{"formula": "Sc3Mg2Zr2", "sg": "Cmmm", "xc": "DFT (r2SCAN)", "reflectance (450 nm) [%]": 57, "reflectance (550 nm) [%]": 56, "reflectance (633 nm) [%]": 57, "reflectance (650 nm) [%]": 57}
{"formula": "CaPdAuGa2", "sg": "P4/nmm", "xc": "DFT (r2SCAN)", "reflectance (450 nm) [%]": 59, "reflectance (550 nm) [%]": 71, "reflectance (633 nm) [%]": 72, "reflectance (650 nm) [%]": 72}
{"formula": "Ba2NiAuAs2", "sg": "P-6m2", "xc": "r2SCAN+rVV10", "reflectance (450 nm) [%]": 30, "reflectance (550 nm) [%]": 36, "reflectance (633 nm) [%]": 41, "reflectance (650 nm) [%]": 42}
{"formula": "Ag2CuTeS4", "sg": "I-4", "xc": "DFT (r2SCAN)", "reflectance (450 nm) [%]": 34, "reflectance (550 nm) [%]": 40, "reflectance (633 nm) [%]": 43, "reflectance (650 nm) [%]": 42}